DFT (r2SCAN) run on trigonal NaTi₂O₂N (P-3m1, #164) finished: average volume per atom = 10.1 A^3/atom
DFT (r2SCAN) run on cubic NaSbSe₂ (Fd-3m, #227) finished: theoretical density = 4.89 g/cm³, formation energy ΔEcp relative to the most competing phases = 37 meV/atom, cohesive energy Ec = 2.89 eV per atom [measured: NaSbSe2 (β, NaCl type, high-temperature modification, Fm-3m): density 4.73 g/cm³ (X-ray density)]
DFT (r2SCAN) run on tetragonal sodium tetrafluoroborate (NaBF₄) (I-42m, #121) finished: maximum thickness-mode coupling k_t² for longitudinal bulk acoustic waves = 1.8 %, piezoelectric charge coefficient d33 along the direction of its maximum = 4.9 pC/N, piezoelectric coefficient e33 along the direction of its maximum = 0.20 C/m², highest e31,f of a substrate-clamped film = 0.23 C/m², maximum longitudinal piezoelectric voltage coefficient = 125.1 mV m/N, largest ratio of the squared effective piezoelectric coefficient e31,f to the absolute permittivity = 1.5 GPa
DFT (r2SCAN) run on MnFe2B4 (Immm) finished: spin polarisation P of the electric current = 0.0 %, minimum plasma frequency over all directions = 2.01 eV, largest principal plasma frequency = 3.27 eV, ρ0λ = 21.9 10⁻¹⁶ Ω m², product of bulk resistivity and mean free path along the most favourable axis = 15.7 10⁻¹⁶ Ω m², ρλ along the worst axis = 34.2 10⁻¹⁶ Ω m²
DFT (r2SCAN) run on orthorhombic CaPtSi (Pnma, #62) finished: width of the photon-energy interval showing hyperbolic behaviour = 0.00 eV, C* (CIE L*C*h) = 17, lightness index L* = 76, color coordinate a* = 1, CIELAB yellow-blue coordinate b* = 17, lowest principal plasma energy = 3.46 eV
r2SCAN+rVV10 run on tetragonal Sr₄Sb₂O (I4mm, #107) finished: ΔHf = -1.84 eV per atom
DFT (r2SCAN) run on cubic Ba₂ZnMoO₆ (Fm-3m, #225) finished: elastic shear modulus = 63 GPa, modulus of elasticity = 164 GPa
r2SCAN+rVV10 run on orthorhombic TcP₂ (Pnnm, #58) finished: transport spin polarization (negative if minority spins dominate) = 0.0 %, Fermi velocity (RMS average) = 3.57 10⁵ m/s, minimum plasma frequency over all directions = 1.94 eV, ρ0λ = 16.2 10⁻¹⁶ Ω m², product of bulk resistivity and mean free path along the most favourable axis = 11.0 10⁻¹⁶ Ω m², ρλ along the worst axis = 38.1 10⁻¹⁶ Ω m²
DFT (r2SCAN) run on orthorhombic ReOs (Pmma, #51) finished: theoretical density = 21.81 g/cm³, formation energy ΔEcp relative to the most competing phases = 13 meV/atom, cohesive energy Ec = 7.92 eV per atom, Fermi-level density of states = 0.64 per eV per atom
DFT (r2SCAN) run on rhombohedral TaSi₂P₂ (R3m, #160) (remark: the magnetic order is undecided) finished: max. atomic moment = 0.39 Bohr magnetons, μ_0M_s = 0.00 T, absolute DOS spin polarization at EF = 0.0 %, FM stabilisation energy against the most favourable competing order = -2.2 meV per magnetic atom
DFT (r2SCAN) run on monoclinic Sr₂PbWO₆ (P2₁/c, #14) finished: mh* along the heaviest direction = 0.82 mₑ, energy separation between the highest and second-highest valence bands at the VBM k-point = 0.00 eV, minimum energy separation to the next conduction band for states near the CBM = 0.24 eV, minimum energy spacing between the highest and second-highest valence bands near the band edge = 0.00 eV, abs(Ec↑ − Ec↓) = 0.00 eV, splitting between the spin-up and spin-down valence band maxima = 0.00 eV
r2SCAN+rVV10 run on monoclinic Mg₆Al₆As₈S₁₅ (P2/m, #10), gap: HSE06, wavelength: 589, thickness: 500 finished: theoretical Kane energy EP of the lowest direct interband transition = 2.95 eV
r2SCAN+rVV10 run on rhombohedral Bi₂GeTe₄ (R-3m, #166) finished: min. optical phonon freq. (Γ point) = 30 cm⁻¹, highest optical phonon frequency for q → 0 including the nonanalytic term = 155 cm⁻¹, average frequency ω_avg of the polar lattice vibrations = 31 cm⁻¹
r2SCAN+rVV10 run on tetragonal RaBaZnN₂ (P4/nmm, #129) finished: ΔHf = -0.58 eV per atom
hybrid DFT (HSE06) run on trigonal BaGaSnH (P3m1, #156) finished: theoretical band gap = 0.88 eV
time-dependent LDA run on NiV3S6 (P-1) finished: energy loss at the strongest EEL peak by time-dependent density functional theory = 22.4 eV